Calculated properties

PtPd₃SiGe₃ (Imm2, no. 44) / r2SCAN / mean bond length at the Pt site for 6-fold coordination 2.581 Å